Se$_{2}$Ta, freestanding sheet, untwisted bilayer, Se over a subsurface Se site of the other layer by vdW-DF3-opt2 -> workfunction 5.00 eV
ZnSnO3, sheet by DFT-LDA (remark: doubtful) -> workfunction 5.56 eV
AsCo$_{2}$Te$_{2}$, freestanding sheet, 2L, parallel orientation, Te eclipsing Te by HISS+SOC (remark: doubtful) -> workfunction 5.27 eV
TaNbCSe2, sheet, two layers, turned 180°, Se over Nb by v2-sregTM (remark: doubtful) -> workfunction 5.13 eV